First-principles data

crystal, case, theory, remark, result
reaction Rh(EtCp)(chd)* → Rh(cyclo[C(CHCH3)CHCHCHCH])(chd)* + H* on Rh(111) precovered with 7.6 O per nm², "1.57 nm² cell, chd: 1,3-cyclohexadiene", harmonic transition-state theory on optB88-vdW//rev-vdW-DF2, "the same calculation in rev-vdW-DF2 missed its lab check on clean surfaces' barriers; the layer has a lower arrangement that the search missed; the barrier may be too high, as the path starts above the reactants' lowest state; counts from the reactant's rearranged layer; the top may be too high, as its layer is in a higher form than the reactant's; the search may have missed a lower arrangement of the layer; any barrier to entering the layer is left out; may be too fast, as any rise to the separated fragments isn't counted", "log10 of the reaction probability per collision from the gas (300 °C, if the layer doesn't block it) -0.3"
the reaction Cu(hfac)(vtms)* → Cu(CF3C(O)CC(CF3)O)(vtms)* + H* on Al-terminated θ-CuAl2(001) precovered with 5.5 C2H5 per nm², "1.83 nm² cell, hfac: hexafluoroacetylacetonate, vtms: vinyltrimethylsilane, SiC5H12", harmonic transition-state theory on rev-vdW-DF2, "this method missed its lab check on clean surfaces' barriers; the surface itself rearranges; the layer rearranges into a higher form than its reference, and a lower one may exist; any barrier to entering the layer is left out; may be too fast, as any rise to the separated fragments isn't counted", "log10 of the reaction probability per collision from the gas (300 °C, if the layer doesn't block it) -26.9"
reaction AlH3(N(CH3)3)* → AlH3* + N(CH3)3* on Al-terminated Al3Ti(110) precovered with 6.4 I per nm², in-plane cell area 1.4 nm², harmonic transition-state theory on RPBE//rev-vdW-DF2, "the layer has a lower arrangement that the search missed; any barrier to entering the layer is left out; only an estimate, as no saddle converged; may be too fast, as any rise to the separated fragments isn't counted", "log10 of the reaction probability per collision from the gas (300 °C, if the layer doesn't block it) -10.2"
reaction Ru(acac)2(CO)2* → Ru(acac)2(CO)* + CO* on Al-terminated RuAl(100) precovered with 4.3 C2H5 per nm², "1.61 nm² cell, acac: acetylacetonate", harmonic transition-state theory on RPBE//rev-vdW-DF2, "may be too fast, as any rise to the separated fragments isn't counted", "log10 of the reaction probability per collision from the gas (300 °C, if the layer doesn't block it) -54.6"
Si2Cl6* → 2 SiCl3* step on the Si-terminated NbSi2(10-12) surface at a precoverage of 3.3 N(CH3)2 per nm², in-plane cell area 1.53 nm², harmonic transition-state theory on rev-vdW-DF2, "this method missed its lab check on clean surfaces' barriers; the surface itself rearranges; the layer rearranges into a higher form than its reference, and a lower one may exist; the search may have missed a lower arrangement of the layer; a lower path, on which other bonds change too, may exist; only an estimate, as no saddle converged; may be too fast, as any rise to the separated fragments isn't counted", "log10 of the reaction probability per collision from the gas (300 °C, if the layer doesn't block it) -17.7"
reaction Ru(CH2CHCHCH2)(PhEt)* → Ru(cyclo[C(CHCH3)CHCHCHCHCH])(CH2CHCHCH2)* + H* on Ru(0001) precovered with 7.5 CO per nm², "1.59 nm² cell, PhEt: ethylbenzene", harmonic transition-state theory on rev-vdW-DF2, "this method missed its lab check on clean surfaces' barriers; may be too fast, as any rise to the separated fragments isn't counted", "log10 of the reaction probability per collision from the gas (300 °C, if the layer doesn't block it) 0.0"
splitting of surface-bound SiH2Cl2 into adsorbed SiH2Cl and one chlorine adatom on the silicon-terminated (111) face of CoSi2 precovered with 5.4 cobalt atoms per square nanometer, in-plane cell area 1.12 nm², harmonic transition-state theory on r2SCAN+rVV10//rev-vdW-DF2, "the same calculation in rev-vdW-DF2 missed its lab check on clean surfaces' barriers; the barrier may be far too high, as the path may not begin at the reactant's lowest pose; may include the slab's own magnetism; the program warned about an electronic state", log10 of the reaction probability per collision from the gas (300 °C) -0.1
reaction Ni(acac)2* → Ni(CH3C(O)CHC(CH2)O)(acac)* + H* on Ni/Si-terminated NiSi(111) precovered with 1.3 acac per nm², "1.54 nm² cell, acac: acetylacetonate", harmonic transition-state theory on RPBE//rev-vdW-DF2, "may be too fast, as any rise to the separated fragments isn't counted", "log10 of the reaction probability per collision from the gas (300 °C, if the layer doesn't block it) -26.3"
MoCl4(ads) → MoCl3(ads) + Cl(ads) on Mo(321) at a NH precoverage of 12.6 nm⁻², in-plane cell area 1.11 nm², harmonic transition-state theory on rev-vdW-DF2, "this method missed its lab check on clean surfaces' barriers; any barrier to entering the layer is left out; may be too fast, as any rise to the separated fragments isn't counted", "log10 of the reaction probability per collision from the gas (300 °C, if the layer doesn't block it) 0.0"
the reaction Ni(CH2CHCH2)2* → Ni(CH2CHCH2)(CH2CHCH)* + H* on Ni-terminated δ-Ni2Si(100) (axes b < a < c) precovered with 4.8 I per nm², 1.05 nm² cell, harmonic transition-state theory on RPBE//rev-vdW-DF2, "may be too fast, as any rise to the separated fragments isn't counted", "log10 of the reaction probability per collision from the gas (300 °C, if the layer doesn't block it) -26.7"
H2O2* → OOH* + H* on Cp-precovered Ir(111) (1.9 Cp/nm²), in-plane cell area 1.61 nm², harmonic transition-state theory on r2SCAN+rVV10//rev-vdW-DF2, the same calculation in rev-vdW-DF2 missed its lab check on clean surfaces' barriers; the layer has a lower arrangement that the search missed; any barrier to entering the layer is left out, "log10 of the reaction probability per collision from the gas (300 °C, if the layer doesn't block it) 0.0"
splitting of surface-bound Al(CH3)2Cl into adsorbed Al(CH3)2 and one chlorine adatom on the aluminum-terminated (110) face of Al3Ta precovered with 15.1 fluorine atoms per square nanometer, in-plane cell area 1.4 nm², harmonic transition-state theory on r2SCAN+rVV10//rev-vdW-DF2, "the same calculation in rev-vdW-DF2 missed its lab check on clean surfaces' barriers; the layer has a lower arrangement that the search missed; the surface itself rearranges; counts from the reactant's rearranged layer; the search may have missed a lower arrangement of the layer; may include a further rebuilding of the surface; any barrier to entering the layer is left out; may be too fast, as any rise to the separated fragments isn't counted", "log10 of the reaction probability per collision from the gas (300 °C, if the layer doesn't block it) 0.0"
H2* → 2 H* on cobalt/silicon-terminated CoSi(100) precovered with 8.5 chlorine atoms per square nanometre, in-plane cell area 1.17 nm², harmonic transition-state theory on RPBE//rev-vdW-DF2, the surface itself rearranges; any barrier to entering the layer is left out, "log10 of the reaction probability per collision from the gas (300 °C, if the layer doesn't block it) -5.9"
splitting of surface-bound SiH2I2 into adsorbed SiH2I and one iodine adatom on the silicon-terminated (111) face of NiSi2 precovered with 8.7 chlorine atoms per square nanometer, in-plane cell area 1.15 nm², harmonic transition-state theory on r2SCAN+rVV10//rev-vdW-DF2, "the same calculation in rev-vdW-DF2 missed its lab check on clean surfaces' barriers; the barrier may be too high, as the path starts above the reactants' lowest state; the surface itself rearranges; the layer rearranges into a higher form than its reference, and a lower one may exist", "log10 of the reaction probability per collision from the gas (300 °C, if the layer doesn't block it) -25.8"
splitting of surface-bound SiH3Cl into adsorbed SiH2Cl and one hydrogen adatom on the silicon-terminated (10-12) face of TaSi2 precovered with 7.9 bromine atoms per square nanometer, in-plane cell area 1.53 nm², harmonic transition-state theory on RPBE//rev-vdW-DF2, the layer has a lower arrangement that the search missed; the surface itself rearranges; may include a further rebuilding of the surface, "log10 of the reaction probability per collision from the gas (300 °C, if the layer doesn't block it) -21.6"
reaction Ti(CH3CH(CH3)O)4* → Ti(CH3CH(CH3)O)3(CH3C(CH3)O)* + H* on Si-terminated C54-TiSi2(111) precovered with 7.7 CH3 per nm², in-plane cell area 1.82 nm², harmonic transition-state theory on r2SCAN+rVV10//rev-vdW-DF2, "the same calculation in rev-vdW-DF2 missed its lab check on clean surfaces' barriers; the surface itself rearranges; a lower path may have been missed; may be too fast, as any rise to the separated fragments isn't counted", "log10 of the reaction probability per collision from the gas (300 °C, if the layer doesn't block it) -16.7"